Calculated properties

cubic RhRuZrHf (F-43m), neutral Zr_Hf center, supercell size: 32 atoms, reference: pure elements
functional: HSE
remark: doubtful: it includes the strain energy of another functional's geometry
energy of formation: 0.19 eV

rhombohedral Pt3Ca4 (R-3m)
functional: r²SCAN
heat of formation: -0.90 eV/atom

orthorhombic SnCs2BrI3 (Immm), (100) surface plane, 11.5 Å thick film
functional: rMS-RPBEl
electron affinity (EA): 3.08 eV

Zn4Cu2Y3, (001) surface slab, thickness t ≈ 8 Å (ordered-cell indices), Lu substitution at the outermost Y sites
functional: vdW-DF-cx
workfunction: 3.05 eV

orthorhombic RhV (Cmmm), (100) surface plane, 14.4 Å thick film
functional: BEEF-vdW
workfunction: 4.69 eV

tetragonal GaCa2Sr (P4/mmm), (110) surface plane, 7.9 Å thick film
functional: PET-OMat-S (machine-learned potential)
surface energy: 0.40 J/m^2

triclinic Ir4P3N5 (P1)
functional: DFT-LDA
remark: doubtful
effective mass of electrons: 1.54 m_e

tetragonal Co5Fe4 (I4/mmm)
functional: r²SCAN
V/N: 11.3 Å^3/atom